First-principles data

Compound  Symmetry  Theory  Remark  ΔH_mix relative to Bi2Sb2Se3Te3 (Cm) and As2Sb2Se3Te3 (Cm) [meV atom⁻¹]
BiAs3Sb4Se6Te6  Pm  r2SCAN+rVV10  doubtful: it includes the strain energy of another functional's geometry  14.97